{"formula": "InAl3Sb4", "sg": "P-43m", "case": "at 3 GPa", "xc": "DFT (PBEsol)", "lowest zone-center optical phonon frequency (negative if imaginary) [1/cm]": 38.05, "mean κ_lat (T = 300 K) [W/m·K]": 12.36, "average κL at 300 K (isotopically pure) [W/m·K]": 12.43}